Calculated properties

1. Heusler ScCu2In, (110) face, 11.2 Å film: PBEsol density of states within about 0.2 eV of the Fermi energy 0.536 states/eV per atom
2. InAl5 (space group No. 12), (010) face, 13.6 Å film: PBE (remark: doubtful) density of states within about 0.2 eV of the Fermi energy 0.481 states/eV per atom
3. TaWN2 (space group No. 44), (100) face, 8.8 Å film: PBE density of states within about 0.2 eV of the Fermi energy 0.364 states/eV per atom
4. PdAu (space group No. 187), (11-20) face, 7.0 Å film: PBEsol density of states within about 0.2 eV of the Fermi energy 0.917 states/eV per atom
5. NbWCN (space group No. 156), (11-20) face, 7.4 Å film: BLYP density of states within about 0.2 eV of the Fermi energy 0.572 states/eV per atom
6. full-Heusler CrCo2Al, (110) face, 8.0 Å film: PBEsol (remark: doubtful) density of states within about 0.2 eV of the Fermi energy 1.133 states/eV per atom, spin polarisation near the Fermi level 52.75 %, largest single-site spin moment (m_max) 1.943 μ_B
7. TiCoNi2Al2 (space group No. 38), (010) face, 6.1 Å film: r²SCAN (remark: doubtful: the cell's symmetry or starting geometry may have kept it from a lower structure) density of states within about 0.2 eV of the Fermi energy 0.770 states/eV per atom
8. TaC, (001) surface slab, about 9 Å thick, with Nb for the outermost Ta: PBEsol density of states within about 0.2 eV of the Fermi energy 0.415 states/eV per atom
9. LaB12 (space group Fm-3m), (001) surface, 7.6 Å film: PBE density of states within about 0.2 eV of the Fermi energy 0.417 states/eV per atom
10. alpha-AgF2 (space group No. 61), freestanding sheet, 1 layer: PBEsol+D3(BJ) density of states within about 0.2 eV of the Fermi energy 0.843 states/eV per atom
11. Zr3WRu2Si3 (space group No. 38), (010) face, 5.9 Å film: PBEsol density of states within about 0.2 eV of the Fermi energy 0.944 states/eV per atom
12. AuCu2 (space group No. 164), (11-20) face, 4.2 Å film: PBE (remark: doubtful) density of states within about 0.2 eV of the Fermi energy 0.412 states/eV per atom
13. WMo (space group Cmmm): PBE density of states within about 0.2 eV of the Fermi energy 0.571 states/eV per atom
14. Sn3S2 (space group P21/m): rev-vdW-DF2 (remark: doubtful: the k-mesh, or the interpolation on it, may be too coarse) density of states within about 0.2 eV of the Fermi energy 0.192 states/eV per atom
15. CrCoCu (space group No. 44), (100) face, 5.0 Å film: optB88-vdW (remark: doubtful) density of states within about 0.2 eV of the Fermi energy 1.072 states/eV per atom
16. MgGaN (space group No. 129), (100) face, 4.8 Å film: PBEsol (remark: doubtful) density of states within about 0.2 eV of the Fermi energy 0.143 states/eV per atom
17. NbSe2 (space group No. 166), freestanding sheet, 1 layer: LDA density of states within about 0.2 eV of the Fermi energy 0.685 states/eV per atom
18. Pt2Si3 (space group P63/mmc), (0001) surface, 12.0 Å film: PW91 density of states within about 0.2 eV of the Fermi energy 0.302 states/eV per atom
19. FeCoNi (space group No. 44), (100) face, 3.7 Å film: PBE density of states within about 0.2 eV of the Fermi energy 1.340 states/eV per atom, spin polarisation near the Fermi level -69.74 %, largest single-site spin moment (m_max) 2.919 μ_B
20. hcp Hf (space group P63/mmc), (11-20) surface, 9.6 Å film: PBE (remark: doubtful) density of states within about 0.2 eV of the Fermi energy 0.768 states/eV per atom
21. RuIr2NiAl4 (space group R-3m): PBEsol density of states within about 0.2 eV of the Fermi energy 0.459 states/eV per atom
22. CsCl-type CoSi (space group No. 221), (110) face, 7.9 Å film: PBE density of states within about 0.2 eV of the Fermi energy 0.661 states/eV per atom, spin polarisation near the Fermi level 3.17 %, largest single-site spin moment (m_max) 0.367 μ_B
23. Ta2GaAl (space group No. 47), (110) face, 9.3 Å film: PBEsol density of states within about 0.2 eV of the Fermi energy 0.588 states/eV per atom
24. Ti3NbAl2C2 (space group P3m1), (11-20) surface, 7.7 Å film: r²SCAN density of states within about 0.2 eV of the Fermi energy 0.608 states/eV per atom
25. LaHg2 (space group No. 191), (11-20) face, 5.0 Å film: revPBE density of states within about 0.2 eV of the Fermi energy 1.389 states/eV per atom
26. TiO2, (100) film, about 9 Å thick, with Se for the outermost O: RPBE (remark: doubtful) density of states within about 0.2 eV of the Fermi energy 0.324 states/eV per atom
27. Co2ZrSi2 (space group No. 139), (100) face, 5.6 Å film: LDA density of states within about 0.2 eV of the Fermi energy 1.030 states/eV per atom
28. IrCo2 (space group P-3m1), (11-20) surface, 5.3 Å film: PBE density of states within about 0.2 eV of the Fermi energy 1.374 states/eV per atom, spin polarisation near the Fermi level -29.33 %, largest single-site spin moment (m_max) 1.907 μ_B
29. ScTaGa2As2 (space group No. 22): PBE+rVV10L density of states within about 0.2 eV of the Fermi energy 0.396 states/eV per atom
30. ReFe3 (space group No. 194), (10-11) face, 8.8 Å film: PBEsol (remark: doubtful) density of states within about 0.2 eV of the Fermi energy 1.197 states/eV per atom
31. D019 WCo3 (space group No. 194): AM05 density of states within about 0.2 eV of the Fermi energy 1.012 states/eV per atom, spin polarisation near the Fermi level -0.43 %, largest single-site spin moment (m_max) 0.097 μ_B
32. IrPt4 (space group No. 87), (001) face, 7.9 Å film: PW91 density of states within about 0.2 eV of the Fermi energy 1.576 states/eV per atom